At the r2SCAN meta-GGA level, filled skutterudite Ru$_{4}$BaP$_{12}$ shows a color coordinate L* of 68, a color coordinate a* of -2, a yellowness (b*) of -6 and a colour coordinate C* (CIELAB) of 7.
At the r2SCAN meta-GGA level, LaNi3Ir2 (Cmmm) shows a color coordinate L* of 85, a color coordinate a* of -1, a yellowness (b*) of 4 and a colour coordinate C* (CIELAB) of 4.
At the r2SCAN meta-GGA level, Ba2Ir2In (Immm) shows a color coordinate L* of 75, a color coordinate a* of 0.00, a yellowness (b*) of 1 and a colour coordinate C* (CIELAB) of 1.
At the r2SCAN meta-GGA level, InAuAg$_{2}$ (I4/mmm, #139) shows a color coordinate L* of 93, a color coordinate a* of -2, a yellowness (b*) of 0.00 and a colour coordinate C* (CIELAB) of 2.
According to r2SCAN meta-GGA, Al$_{3}$Rh$_{4}$Ti (P4/mmm, #123) has a color coordinate L* of 72, a color coordinate a* of -2, a yellowness (b*) of -2 and a colour coordinate C* (CIELAB) of 3.
At the r2SCAN meta-GGA level, Zn$_{4}$Au$_{3}$RhLa$_{2}$ (P-4m2, #115) shows a color coordinate L* of 79, a color coordinate a* of 4, a yellowness (b*) of -4 and a colour coordinate C* (CIELAB) of 6.
At the r2SCAN meta-GGA level, Ni$_{6}$B$_{2}$As (Immm, #71) shows a color coordinate L* of 79, a color coordinate a* of -1, a yellowness (b*) of 6 and a colour coordinate C* (CIELAB) of 6.
According to r2SCAN meta-GGA, Ga$_{2}$Co$_{4}$Mn$_{2}$C (I4/mmm, #139) has a color coordinate L* of 76, a color coordinate a* of -3, a yellowness (b*) of 1 and a colour coordinate C* (CIELAB) of 3.